DFT results

compound & space group & system & functional & remark & result \\
\hline
orthorhombic Ta3N5 & Cmcm & Ce dopant on a Ta site (Ce_Ta), on the 4c site with 6 N neighbours at a mean 2.08 Å & HSE06 & this charge state isn't settled & nearest-neighbor Ce-N distance (charge state +3) 2.25 Å; Δr(Ce) from the lattice site, q = +3 0.27 Å; nearest-neighbor Ce-N distance (charge state +2) 2.25 Å; Δr(Ce) from the lattice site, q = +2 0.25 Å; nearest-neighbor Ce-N distance (charge state -1) 2.16 Å; Δr(Ce) from the lattice site, q = -1 0.07 Å \\
Si2CN4 & Aea2 & Ce on C's site & r²SCAN & this charge state isn't settled & nearest-neighbor Ce-N distance (charge state +4) 2.50 Å; Δr(Ce) from the lattice site, q = +4 2.30 Å; nearest-neighbor Ce-N distance (charge state +3) 2.42 Å; Δr(Ce) from the lattice site, q = +3 2.24 Å; nearest-neighbor Ce-N distance (charge state +1) 1.99 Å; Δr(Ce) from the lattice site, q = +1 1.75 Å \\